DFT results

[r²SCAN] Y2Se2S (Cmcm, No. 63): highest mode slope = 6.5 cm-1/GPa, highest mode Gruneisen parameter = 1.50, least Gruneisen parameter of modes from 50 cm-1 = 0.9, bulk modulus = 74 GPa
[r²SCAN] YGe3 (Cmcm, No. 63): highest mode slope = 3.5 cm-1/GPa, highest mode Gruneisen parameter = 1.10, least Gruneisen parameter of modes from 50 cm-1 = 0.86, bulk modulus = 80 GPa